Simulation summary

compound  system  functional  remark  energy change on moving the atom from the sixth atomic layer to a threefold second-layer site, negative if favourable [eV]  E(layer 4) − E(layer 6) [eV]
bare GaAs(111)A(2×2) slab  neutral Se atom on As's site, periodic surface cell, 1.66 nm²  r2SCAN+rVV10  this method missed its lab check; may include the trapping of the dopant's carrier  -0.59  -0.12